Computed values

O atom adsorbed on Rh(211) at an O precoverage of 7.9 nm⁻², 1.78 nm² cell | optB88-vdW//rev-vdW-DF2 (remark: the same calculation in rev-vdW-DF2 missed its lab check on clean surfaces; the layer rearranges into a higher form than its reference, and a lower one may exist; the clean surface's cell may differ in width) | adsorption energy difference from the bare surface (positive if weaker): 0.83 eV
uncovered (100) face of copper, C atom (in C5O5W; bonded to O and W) of reacted W(CO)6 (split into C5O5W (on Cu) and CO (on Cu)), coverage 0.99 per nm² | r2SCAN+rVV10 (remark: other products may be lower) | length of the C–O bond: 1.14 Å | length of the C–W bond: 2.00 Å | vertical distance above the highest heavy atom of the adsorbate-free surface: 4.1 Å
rhombohedral BaTiO3 (R3m), Co on Ba's site | DD-RSH-CAM (remark: a further charge may be stable; this method missed its lab check) | most positive stable charge state: 3 e | minimum stable charge q_min: -1 e
bilayer of PtSSe (Se-Pt-S from the bottom) on PtSSe (S-Pt-Se from the bottom) sliding from AbC AcB to AbC BaC stacking, sites lettered from the bottom, anions in capitals | DFT (LDA) (remark: not checked against measurements) | cell parameter a (kept at the isolated-layer value): 3.596 Å | change in the electrostatic potential rise from the vacuum below to the vacuum above: -222.3 mV | switchable vertical polarization in 2D (half the absolute difference in areal dipole density between the two states): 0.984 pC/m | potential energy barrier for sliding one layer over the other: 30.65 meV per unit cell | sliding barrier per area ΔE/A: 2.736 meV/Å² | maximum lateral force per unit area during interlayer sliding: 679 MPa